Simulation summary

With r²SCAN, we obtain for GaAl3BP5 in R3m (+2% biaxial strain in the (0001) plane, other dimensions held) an energy relative to the unstrained cell of 10.26 meV/atom and a mean in-plane stress, positive in tension of 4.202 GPa.
Calculations on AgAuBr₂Cl₂ in P1̄, #2 (-4.5% biaxial strain parallel to (001)) with PET-MAD-S 1.6+D3(BJ) (machine-learned potential) yield an energy relative to the unstrained cell of 7.837 meV/atom and a mean in-plane stress, positive in tension of -1.147 GPa.
Calculations on Sr₂Ca₄TeSe₅ in C2, #5 (+3.38% shear deformation between [100] and [010]) with r²SCAN yield an energy relative to the unstrained cell of 3.159 meV/atom and a shear stress of 1.040 GPa.
Calculations on zinc-blende cadmium sulfide (uniaxially strained by -2% along [001]) with r²SCAN yield an energy relative to the unstrained cell of 0.797 meV/atom and a uniaxial stress, positive in tension of -0.486 GPa.
With vdW-DF2, we obtain for B₄N₃P in Cm, #8 (-1.5% biaxial strain parallel to (001)) an energy relative to the unstrained cell of 7.239 meV/atom and a mean in-plane stress, positive in tension of -10.14 GPa.
With PBEsol, we obtain for MgCdHg3S5 in R3m (-3% biaxial strain in the (10-10) plane) an energy relative to the unstrained cell of 10.48 meV/atom and a mean in-plane stress, positive in tension of -2.240 GPa.
With SevenNet-0 (machine-learned potential), we obtain for CdBeSSe in Pmn2₁, #31 (+1.6% biaxial strain parallel to (001)) an energy relative to the unstrained cell of 3.639 meV/atom and a mean in-plane stress, positive in tension of 1.665 GPa.
Calculations on Ag2VPO6 in C2/m (+2% biaxial strain in the (010) plane, other dimensions held) with PBEsol yield an energy relative to the unstrained cell of 3.746 meV/atom and a mean in-plane stress, positive in tension of 2.298 GPa.